1. Ge₃O₃N₂ (space group Pbam): r²SCAN bulk modulus K 188 GPa